First-principles data

Crystal & Space group & Theory & Result \\
\hline
V$_{4}$NiZn & P4/mmm & PBEsol+DMFT & highest long-lived on-site d-electron moment in the paramagnetic (PM) phase 0.292 μ_B; largest unscreened (instantaneous) d-shell local moment 1.928 μ_B; m*/m$_{band}$ 1.342 \\
V2InC & P63/mmc & PBEsol+DMFT & highest long-lived on-site d-electron moment in the paramagnetic (PM) phase 0.173 μ_B; largest unscreened (instantaneous) d-shell local moment 1.822 μ_B; m*/m$_{band}$ 1.233 \\
Ta$_{5}$Ru$_{3}$ & Cmmm & PBEsol+DMFT & highest long-lived on-site d-electron moment in the paramagnetic (PM) phase 0.101 μ_B; largest unscreened (instantaneous) d-shell local moment 1.502 μ_B; m*/m$_{band}$ 1.083 \\
NiP & Cmcm & PBEsol+DMFT & highest long-lived on-site d-electron moment in the paramagnetic (PM) phase 0.021 μ_B; largest unscreened (instantaneous) d-shell local moment 1.009 μ_B; m*/m$_{band}$ 1.143 \\
NiInSn & Ima2 & PBEsol+DMFT & highest long-lived on-site d-electron moment in the paramagnetic (PM) phase 0.061 μ_B; largest unscreened (instantaneous) d-shell local moment 0.972 μ_B; m*/m$_{band}$ 1.164 \\
TaVN$_{2}$ & P31m & PBEsol+DMFT & highest long-lived on-site d-electron moment in the paramagnetic (PM) phase 0.121 μ_B; largest unscreened (instantaneous) d-shell local moment 1.696 μ_B; m*/m$_{band}$ 1.220 \\
MnNiGa & I4mm & PBEsol+DMFT & highest long-lived on-site d-electron moment in the paramagnetic (PM) phase 2.815 μ_B; largest unscreened (instantaneous) d-shell local moment 3.164 μ_B \\
Ni$_{2}$PtTe$_{6}$ & R$\bar{3}$ & PBEsol+DMFT & highest long-lived on-site d-electron moment in the paramagnetic (PM) phase 0.086 μ_B; largest unscreened (instantaneous) d-shell local moment 1.002 μ_B; m*/m$_{band}$ 1.126 \\